Simulation summary

At the DFT-PBE level, a (001)-oriented surface of ScZn2 (space group I41/amd, #141) (5.9 Å thick layer) shows a surface formation energy of 0.88 J m⁻².
According to MACE-MPA-0 (machine-learned potential), a (10-10)-oriented surface of ZnAl2 (space group P-3m1, #164) (9.7 Å thick layer) has a surface formation energy of 0.77 J m⁻².
According to HSE06@PBE, diindium trioxide (space group C2/m, #12) has a calculated bandgap energy of 2.21 eV. When In2O3 (bixbyite) is measured, the band gap is 2.9 eV (direct, dipole-forbidden).
According to PBE+D3(BJ), Ga8Te3Se3S2 (space group Pm, #6) has a calculated bandgap energy of 0.54 eV.
According to r²SCAN+D3(BJ), a sheet of La2TeI2 (space group R-3m) (1 layer) has an electron work function of 3.77 eV.
According to DFT-PBE, CoFe (space group C2/m, #12) has a density of states within about 0.2 eV of the Fermi energy of 0.834 states/eV per atom, a spin polarisation in the vicinity of the Fermi level of -64.03 % and a highest spin moment of any atom of 2.630 Bohr magnetons. Measurements on CoFe (ordered CsCl type, Pm-3m) find an ordered moment of 3.05 μB (for Fe, approximate).
According to DFT-PBEsol, MgZnHfSnO6 (space group R3, #146) has a bulk modulus B0 of 176 GPa.
At the DFT-r2SCAN level, a (10-10)-oriented surface of NaLaTe2 (space group R-3m, #166) (6.6 Å thick layer) shows an EA of 2.92 eV.